DFT results

Calculations on W5RuNi2 (P-4m2) with DFT (PBEsol) yield a density of electronic states g(E) within roughly 0.2 eV on either side of the Fermi level of 0.812 states/eV per atom.
Calculations on FeCo5Pd (R3m) with r2SCAN meta-GGA yield a density of electronic states g(E) within roughly 0.2 eV on either side of the Fermi level of 0.862 states/eV per atom, a spin polarization P close to the Fermi level of -68.29 % and a highest spin magnetic moment among all atomic sites of 2.830 μB.
Calculations on TiZrCN (R3m) (-1.6% uniaxial strain along [1-100]) with DFT (PBEsol) yield a density of electronic states g(E) within roughly 0.2 eV on either side of the Fermi level of 0.300 states/eV per atom, a mean Fermi speed of 6.648 10⁵ m/s, a strain energy per atom of 3.778 meV per atom and a uniaxial stress (tension positive) of -6.989 GPa.
Calculations on CdGa3 (Cmmm) (-2% uniaxial strain along [010]) with r2SCAN meta-GGA yield a density of electronic states g(E) within roughly 0.2 eV on either side of the Fermi level of 0.321 states/eV per atom and a uniaxial stress (tension positive) of -0.759 GPa.